Calculated properties

| Formula | Space group | Functional | Result |
|---|---|---|---|
| Ag3Mg(AsO4)2 | P1 | r2SCAN | electron effective mass m* 3.90 m_0 |
| Ir3Mn | I4/mmm | r2SCAN | normalized volume derivative of the magnetic moment, (V/M)(dM/dV) 1.04; bulk modulus (K) 284 GPa |
| RhAuCl4 | C2/c | r2SCAN+rVV10 | mean atomic volume 26.8 Å³ per atom |
| AlHf4Ge7 | I-4m2 | r2SCAN | real part of the dielectric constant at a wavelength of 633 nm 7.1; absorptive part ε2 of the complex permittivity for 633 nm light 30 |
| ZnSc6Se3S2 | C2/m | r2SCAN | imaginary part of the interband dielectric function at 3 eV 5.6; imaginary part of the interband dielectric function at 5 eV 7.7 |
| PtFeMg2O6 | R3 | r2SCAN+U | average atomic basin volume of magnesium from Bader analysis 4.7 Å3; average atomic basin volume of iron from Bader analysis 7.5 Å3; average atomic basin volume of platinum from Bader analysis 11.9 Å3; average atomic basin volume of oxygen from Bader analysis 12.6 Å3 |
| RhSbO4 | P2_1/c | r2SCAN | number of electrons in occupied 2p states per O atom 5.0; occupied O 2p band centre relative to the VBM -5.02 eV |
| CaCuHg2F8 | P-1 | HSE06 | computed energy band gap 4.03 eV |